Computed values

| formula | symmetry | case | functional | remark | result |
|---|---|---|---|---|---|
| single Zr adatom at a type-A step edge (square microfacet) of Pt(111) | - | - | r2SCAN+rVV10 | this method missed its lab check on barriers; the adatom is metastable, as it's lower once it enters or rearranges the surface; the program warned about an electronic state; the slab's magnetism may be an artefact | barrier for descending the step by a hop, from its upper edge 0.967 eV; Ehrlich-Schwoebel barrier by a hop (descent saddle less terrace saddle) 0.909 eV |
| amorphous gallium zinc oxide with an atomic Ga:Zn ratio of 2:1 | - | O atom (bonded to 3 Ga and 1 Zn; to 2 Ga and 1 Zn without the defect; 2.67 Å from the defect) at an O vacancy with one H 2.2 Å away (charge -1; as H on metal; the missing O was bonded to 2 Ga and 1 Zn; the metals nearest to the vacant site are Ga at 1.2 Å, Zn at 1.9 Å, Ga at 2.4 Å, Ga at 2.7 Å and Zn at 3.1 Å) | LAK on r2SCAN geometries | such values missed their lab check; a learned potential made the glass; metals trap two of the electrons | quadrupole coupling C_Q of ¹⁷O 2.21 MHz |
| (101) surface of α-cristobalite SiO2 with 4.9 Q³ silanols/nm² | - | band of the O-H stretch of OH bonded to Ru and Si (one mode per cell) at the reacting site before the step O-Ru(C5H5)* + H2O + H2O → O-Ru(OH)* + CpH + H2O (earlier: RuCp2 binds at O-H and loses Cp as CpH), computational cell 1.6 nm² in area | DFT-PBEsol | not checked against measurements | infrared intensity (per cell, field normal to the surface) 7.6 km/mol |
| OsAl | Pm-3m | iodine trapped by the osmium vacancy | RPBE on rescaled r2SCAN geometries | not checked against measurements; the lowest interstitial has a host atom off its site, which may take a high barrier to reach; the small cell strains the interstitial, raising its energy | log10 of the vacancies per host atom needed to trap half of the I (100 °C) -93.7; log10 of the vacancies per host atom needed to trap half of the I (400 °C) -51.9; log10 of the vacancies per host atom needed to trap half of the I (800 °C) -32.5 |
| aqueous half-reaction [Cu(C3H6NO2)(H2O)4]⁺ + e⁻ → [Cu(C3H6NO2)(H2O)] + 3 H2O | - | ligand, in any protonation state: β-alaninate | ωB97M-V/C-PCM//B3LYP-D4 with no outer waters and a literature proton hydration energy | the same calculation in ωB97M-V/SMD missed its lab check | standard reduction potential vs SHE 0.30 V |
| bare β-Si3N4(0001) | - | N atom (bonded to 2 C and Zr) of intact adsorbed Zr(NEtMe)4, coverage 0.67 per nm² | r2SCAN+rVV10 | the surface is metastable, as it has a lower form; partly dissociated, with a bond stretched by over 18% | shortest bond length N-C 1.45 Å; longest bond length N-C 1.46 Å; bond length N-Zr 2.13 Å; height above the adsorbate-free surface's top heavy atom 3.2 Å |
| amorphous multicomponent oxide with In, Ga and Zn cations in a mole ratio of 5:1:6 | - | Ga atom (bonded to 4 O; 3.52 Å from the defect) at an O vacancy holding one H (charge +1; as H on metal; the missing O was bonded to 3 In; nearest metals In at 2.1 Å, In at 2.3 Å, In at 2.5 Å, Zn at 3.4 Å and In at 3.5 Å) | LAK on r2SCAN geometries | such values missed their lab check; a learned potential made the glass | quadrupole coupling C_Q of ⁷¹Ga 27.4 MHz |
| interstitial H near the interface of Si3N4 on Si(111) | - | 0.6 Å into the amorphous Si3N4 from interface 1, bonded to 1 N at charge +1, bonded to 1 Si at charge -1 | HISS | one site in one model; the same calculation in HSE06 missed its lab check | transition level above valence band of Si (+1/-1) 1.35 eV |
| Al(111) (clean surface) | - | ordered monolayer of the phosphonic acid C8H19O3P (R-PO(OH)2 → RPO3* + H2, R = octyl), 3.63 molecules/nm², 1 per cell | rev-vdW-DF2 | this kind of calculation missed its lab check; such changes were mostly too negative; a thicker slab binds a little more weakly | change in work function on coating -1.16 eV |
| symmetric Σ7 (321)[-111] tilt grain boundary in RuAl (CsCl structure) decorated with Co on Ru sites | - | with 3.0 solute atoms per square nanometre | DFT-PBEsol | the functionals differ on the solute's moment | magnetic moment of the Co solute 0.00 μB |
| Ga3AlP4 | P-43m | Ta on Ga's site, an ordered alloy | DFT-HSE06 | spin-orbit coupling matters here, and is left out; less sure for a partly filled d or f shell | transition level above valence band (+2/+1) 0.39 eV; transition level below conduction band (+2/+1) 1.90 eV; transition level above valence band (+1/0) 1.01 eV; transition level below conduction band (+1/0) 1.28 eV |
| missing O atom near the interface of a SiO2 film on Si(110) | - | 0.7 Å into the amorphous SiO2 from interface 1, total charge 0, reaction: Si-Si + H2 → Si-H + H-Si | DFT-HSE06 | one path at one site in one model; may include a change elsewhere in the stack; not checked against measurements | forward barrier 1.50 eV; reverse barrier 2.48 eV; reaction energy (final less initial state) -0.97 eV |